{"compound": "monoclinic Fe1 Mn1 N3 Si1", "space_group": "C2, #5", "method": "r2SCAN", "volumetric mass density [g/cm^3]": 4.68, "cohesive energy Ec [eV atom⁻¹]": 5.21}